Computed values

Compound	Symmetry	Case	Functional	Remark	Result
OH-terminated amorphous InGaZnO$_4$ (restructured, HF uptake of 0.9 molecules nm⁻²)	-	1.16 nm² supercell	HSE06//r²SCAN+rVV10	one patch of a glass that a learned potential made	shift of the vacuum level from the unmodified surface (against the potential deep in the slab) 0.11 eV
diamond cubic Si	Fd-3m	B on Si's site next to interstitial Cr, charge +1, spin 2, about Cs symmetry, nucleus: Si with 1 B at 2.19 Å, 3 Si at 2.38 to 2.45 Å and 1 Cr at 2.61 Å, 2.61 Å from the atom with the most spin	hybrid DFT (HSE06)	the isotropic part lacks core polarization	principal ²⁹Si hyperfine value (smallest in size) -1.81 MHz; principal ²⁹Si hyperfine value (middle in size) 3.25 MHz; principal ²⁹Si hyperfine value (largest in size) 5.15 MHz
[Ga(NH$_2$OH)(H$_2$O)$_5$]³⁺(aq) ⇌ [Ga(NH$_2$OH)(OH)(H$_2$O)$_4$]²⁺(aq) + H⁺(aq)	-	ligand, in any protonation state: hydroxylamine	ωB97M-V/C-PCM//B3LYP-D4 with no outer waters and a literature proton hydration energy	the same calculation in ωB97M-V/SMD missed its lab check	pKa at 25 °C -11.1
3C-SiC	F-43m	Ru migration by the interstitial mechanism, path: the lowest for long-range travel, charge +2	hybrid DFT (HSE06)	a rival form or path lies close; not checked against measurements	migration volume (positive if pressure raises the barrier) 2.9 Å³; slope of the migration barrier with tensile biaxial strain in the (001) plane (minimum over orientations) -129 meV/%; slope of the migration barrier with tensile biaxial strain in the (001) plane (maximum over orientations) -18 meV/%; slope of the migration barrier with tensile strain under uniaxial stress along [110] (minimum over orientations) -94 meV/%; slope of the migration barrier with tensile strain under uniaxial stress along [110] (maximum over orientations) 34 meV/%
α-quartz SiO$_2$(0001) with a geminal silanol density of 9.7 × 10^14 OH/cm²	-	etch step (*O)2Si(OH)2 + HCl(g) → (*O)2SiCl(OH) + H2O(g) (HCl replacing OH), 1.44 nm² supercell	rev-vdW-DF2//r²SCAN+rVV10	r2SCAN+rVV10 missed its lab check on barriers; the saddle may be that of another motion	activation barrier (from the adsorbed state) 1.08 eV; transition-state energy (relative to the separated reactants) 0.78 eV; reverse barrier (from the adsorbed products) 0.82 eV
amorphous In-Ga mixed oxide with a molar In-to-Ga ratio of 3:1	-	O atom (neighbours Ga at 1.98 Å (which has 4 O), In at 2.18 Å (5 O), In at 2.27 Å (4 O), In at 2.53 Å (6 O); 2.58 Å from the defect) at an O vacancy holding one H (charge +1; as H on metal; the missing O was bonded to 1 In and 2 Ga; nearest metals Ga at 2.1 Å, In at 2.3 Å, Ga at 2.7 Å, Ga at 3.3 Å and In at 3.5 Å)	DFT (r2SCAN)	such values missed their lab check; a learned potential made the glass; the sign means little, as η is near 1	quadrupole coupling C_Q of ¹⁷O -2.20 MHz; field-gradient asymmetry η 0.99
the reaction CF* → C* + F* on Ir(111)	-	-	optB88-vdW//rev-vdW-DF2	the same calculation in rev-vdW-DF2 missed its lab check	activation barrier from the adsorbed reactant 1.55 eV
clean monoclinic HfO$_2$(-111) surface	-	one impact of a neutral 75 eV Ar atom, incident along the normal, aimed at a point 0.1 Å from the highest Hf atom, on a line that passes 1.69 Å from O at the top and 0.10 Å from Hf 0.9 Å below the top, slab at 0 K, depths below the host's highest atom, negative above it	r²SCAN molecular dynamics	the pseudopotentials make the closest collision's repulsion too high; one trajectory, not a mean	depth of the projectile (at 20.8 fs) -0.31 Å; depth of the projectile (at 27.3 fs) -0.97 Å; depth of the projectile (at 32.6 fs) -1.61 Å; depth of the projectile (at 37.8 fs) -2.26 Å; depth of the projectile (at 43 fs) -2.90 Å
Zn- and W-codoped o-ZrO$_2$ (Pca2₁), Zn at 3.12% and W at 3.12% of the cation sublattice	-	stress-free, Zr$_{30}$ZnWO$_{64}$ SQS supercell, one configuration	r²SCAN+rVV10	-	density 6.162 g/cm³; effective polar phonon frequency 299 cm-1
amorphous In-Ga mixed oxide with a molar In-to-Ga ratio of 2:1	-	Ga atom (bonded to 4 O; 3.44 Å from the defect) at an O vacancy holding one H (charge -1; as H on metal; the missing O was bonded to 2 In and 1 Ga; nearest metals In at 1.4 Å, In at 1.9 Å, Ga at 2.2 Å, In at 3.4 Å and In at 3.4 Å)	DFT (r2SCAN)	such values missed their lab check; a learned potential made the glass; metals trap two of the electrons, and in HSE06 such forms are almost never as stable as charge +1	quadrupole coupling C_Q of ⁷¹Ga -13.9 MHz; field-gradient asymmetry η 0.65
amorphous indium gallium zinc oxide with an atomic ratio of In:Ga:Zn = 2:1:2	-	Zn atom (bonded to 4 O at 1.93 to 2.00 Å), defect-free quenched configuration #2	HSE06 on r²SCAN geometries	such values missed their lab check; a learned potential made the glass	quadrupole coupling C_Q of ⁶⁷Zn -8.5 MHz
gaseous CoI3	-	name: cobalt triiodide	binary-encounter-Bethe (BEB) theory on Hartree-Fock orbitals with an ωB97M-V threshold	not checked against measurements; Hartree-Fock's electronic state may differ from DFT's	total electron-impact ionization cross section at 70 eV 17.1 Å²; total electron-impact ionization cross section at 100 eV 15.8 Å²; total electron-impact ionization cross section at 200 eV 11.8 Å²; total electron-impact ionization cross section at 500 eV 6.72 Å²; total electron-impact ionization cross section at 1000 eV 4.05 Å²
the gas-phase ion-pair formation e⁻ + Ru(Me-amd) → Ru⁺ + Me-amd⁻ + e⁻	-	Me-amd: N,N'-dimethylacetamidinato	r²SCAN-D4//ωB97X-D3(BJ)	not checked against measurements; a ground state's spin is unsure; an atom's spin-orbit lowering may be too small	thermochemical threshold energy at 0 K 8.65 eV
RuOF$_4$* + Si* -> RuOF$_3$* + SiF* on Ru (0001)	-	-	harmonic transition-state theory on RPBE//rev-vdW-DF2	-	log10 of the forward rate constant in s⁻¹ (200 °C, per site at unit coverages) 9.1; log10 of the forward rate constant in s⁻¹ (300 °C, per site at unit coverages) 9.9; log10 of the forward rate constant in s⁻¹ (400 °C, per site at unit coverages) 10.4; log10 of the backward rate constant in s⁻¹ (300 °C, per site at unit coverages) -8.7
amorphous indium gallium zinc oxide with an atomic ratio of In:Ga:Zn = 3:2:1	-	O atom (bonded to 2 In and 1 Ga at 1.85 to 2.12 Å), defect-free quenched configuration #2	HSE06 on r²SCAN geometries	such values missed their lab check; a learned potential made the glass	quadrupole coupling C_Q of ¹⁷O 4.52 MHz
cobalt aluminide	Pm-3m	isolated 0.2 nm thick (110) slab, 1 ML, T = 300 K, I ∥ [1-10]	RPBE on rescaled PBEsol geometries	not checked against measurements	ballistic conductance per width (Fermi level shifted by -0.2 eV) 4.30 G₀/nm; ballistic conductance per width (Fermi level shifted by -0.1 eV) 4.42 G₀/nm; ballistic conductance per width (Fermi level shifted by +0.1 eV) 4.57 G₀/nm; ballistic conductance per width (Fermi level shifted by +0.2 eV) 4.52 G₀/nm